compound & symmetry & system & functional & remark & mean atomic volume [Å³ per atom] \\
\hline
Ti$_2$CrCN$_2$ & Fmm2, no. 42 & at 12 GPa & DFT-r2SCAN & - & 9.1 \\
Ba$_2$FeTaO$_6$ (barium iron tantalate) & P4/mmm, no. 123 & +0.8% biaxial strain in the (001) plane & DFT-r2SCAN & not the ground state & 13.6 \\
Nb2SSeTe2 & P3m1 & - & rev-vdW-DF2 & - & 23.4 \\
LiLa2NbO6 & P21/c & +2.4% biaxial strain in the (001) plane & DFT-r2SCAN & - & 13.2 \\